Simulation summary

Q: What does r2SCAN ΔSCF on HSE06 geometries give for a Si atom (bonded to 1 H at 1.71 Å and 4 Si at 2.35 to 2.54 Å; bonded to the added H; 3.6 Å into the Si from the interface) at interstitial H (charge -1; 3.0 Å into the Si from the interface) in a stack of SiO2/Si(111) (remark: atoms' shifts narrowly missed their lab check; one small model of the interface; the frozen core made Si's shifts 12% too large in test molecules)?
A: The Si 2p binding energy shift with respect to the average in the interior of defect-free silicon is -0.40 eV.